DFT results

formula, case, theory, shortest Ir(adsorbate)–Ir(surface) bond length [angstrom], shortest adsorbate-to-substrate C–Ir bond distance [angstrom], shortest adsorbate-to-substrate H–Ir bond distance [angstrom], longest Ir-C bond length in the adsorbate [angstrom], "r_max(C–C), adsorbate-internal bonds [angstrom]", C–H bond distance in the adsorbate [angstrom]
Ir(C2H4)2Cp adsorbed on Ir(211) precovered with 7.7 CO per nm², supercell area of 1.82 nm², rev-vdW-DF2, 2.60, 2.11, 1.76, 2.37, 1.51, 1.28